First-principles data

crystal  symmetry  case  theory  remark  result
an O vacancy in amorphous In-Ga-Zn oxide (In:Ga:Zn = 1:2:1)  -  mean over sites  DD-PBE0 + transition-state theory with r²SCAN prefactors  a learned potential made the glass; not checked against measurements  log10 of the vacancy jump rate in Hz at 100 °C, lowest-barrier jump, charge state +2 4.5
wurtzite aluminium nitride  P63mc, No. 186  N self-interstitial (N_{i}), net magnetization 1 μB (q = 0), 0 μB (q = -1)  HSE06  -  offset ΔQ of the potential energy curve minima for charge states 0 and -1 3.47 amu^½ Å; peak atomic displacement for the 0/-1 charge-state pair 0.53 Å
reaction TiCpCl2* → TiCpCl* + Cl* on Si/Ti-terminated C54-TiSi2(131) (axes a < b < c)  -  -  r²SCAN+rVV10//rev-vdW-DF2  the same calculation in rev-vdW-DF2 missed its lab check  activation energy from the adsorbed reactant 0.60 eV
complex of CrO2Cl with CH3Cl produced in the gas-phase abstraction reaction between CrO2Cl2 and CH3  -  doublet spin state  PBE0-D3(BJ)//ωB97X-D3(BJ)  not checked against measurements  ΔH_298 with respect to the isolated reactants -156.1 kJ/mol
gaseous Zn(OAc)  -  name: (acetato)zinc  binary-encounter-Bethe (BEB) theory on G0W0 levels//ωB97X-D3(BJ)  not checked against measurements  energy of the electron-impact ionisation cross-section maximum 93 eV
amorphous 1:4:1 indium-gallium-zinc oxide  -  O atom (bonded to 1 In and 2 Ga; 3.98 Å from the defect) at an O vacancy holding one H (charge +1; as H on metal; the missing O was bonded to 1 In, 1 Ga and 1 Zn; nearest metals Ga at 1.9 Å, In at 2.1 Å, Zn at 2.2 Å, Ga at 3.5 Å and Zn at 3.6 Å)  r²SCAN  not checked against measurements; a learned potential made the glass; without the cell's charged background, about 0.2 eV higher per unit of positive charge; with the core hole its sign may differ  initial-state O 1s core-level shift (CLS) from the mean O binding energy in the defect-free film -0.07 eV; initial-state ΔBE(O 1s) vs. the same atom without the defect 0.07 eV
the reaction AlH(CH3)2* → Al(CH3)2* + H* on Al/Ni-terminated NiAl(110) precovered with 3.7 (Cp) per nm²  -  1.64 nm² cell  r²SCAN+rVV10//rev-vdW-DF2  the same calculation in rev-vdW-DF2 missed its lab check on clean surfaces' barriers; the layer rearranges into a higher form than its reference, and a lower one may exist; any barrier to entering the layer is left out  transition-state energy referenced to the vapor-phase reactant -1.11 eV
ALD surface step MoF6* + Al* → MoF5* + AlF* on Mo(321) with 5.4 nm⁻² of preadsorbed Al  -  1.11 nm² surface supercell  harmonic transition-state theory on rev-vdW-DF2  this method missed its lab check on clean surfaces' barriers; a lower minimum lies just before the saddle; may be too fast, as any rise to the separated fragments isn't counted; further bonds break past the saddle  log10 of the forward rate constant in s⁻¹ at 200 °C, per site at unit coverages 10.8; log10 of the forward rate constant in s⁻¹ at 300 °C, per site at unit coverages 11.2; log10 of the forward rate constant in s⁻¹ at 400 °C, per site at unit coverages 11.5